Simulation summary

formula & space group & system & theory & remark & result \\
\hline
SrSiV₂O₈ & P-3 & - & HISS & doubtful & mean electron mass 3.34 electron masses \\
stannite SnZnCu₂S₄ & - & O_S, 1 of 16 replaced & MACE-MPA-0 (machine-learned potential) & - & substitution energy -0.8 eV \\